DFT results

Calculations on hafnium-site barium adjacent to the lithium interstitial in baddeleyite-type hafnium oxide with HSE06 hybrid DFT (remark: the host may rearrange around Ba_Hf–Li_i(+1)) yield a total magnetic moment in charge state +1 of 0 μB.
With HSE06 hybrid DFT, we obtain for the (10-10) surface of HP-Bi2O3 in P31c (ending in O over O, from the bulk band edges) an IP of 6.0 eV.